Compound; System; Method; Remark; Energetically favored charge state for a Fermi energy at the top of the bixbyite In₂O₃ valence band [e]; Ground-state defect charge q for εF at the conduction-band minimum of In₂O₃ (bixbyite) [e]
near-interfacial (V_O + 2 H) defect in the a-Al₂O₃/bixbyite In₂O₃(001) heterostructure; 0.0 Å from interface 1, on the bixbyite In₂O₃ side; HSE; "one site in one model; shallow levels aren't counted; the passivant doesn't stay bonded at the defect; a nearby site is lower; a lower state of another sort isn't counted; its depth differs with its charge"; 4; 2